Simulation summary

compound & space group & experiment & theory & shear modulus [GPa] & E [GPa] \\
\hline
Ba2PdAs2O8 & #12 & - & r²SCAN+rVV10 & 21 & 57 \\
CsCl-type CsI & Pm-3m & shear modulus 7.2 GPa, Young's modulus 18 GPa (cubic, polycrystal, 293 K) & r²SCAN & 7 & 19 \\
Ca2Ge & #62 & - & r²SCAN & 24 & 59 \\
C40 TaGe2 & - & - & r²SCAN & 117 & 284 \\
ordered MgSe0.8S0.2 & #71 & - & r²SCAN & 48 & 117 \\
B18H16S2 & P21/c & - & r²SCAN & 2 & 6 \\
trirutile MgSb2O6 & - & - & r²SCAN & 107 & 270 \\
Ti2C & R-3m & - & r²SCAN & 69 & 179 \\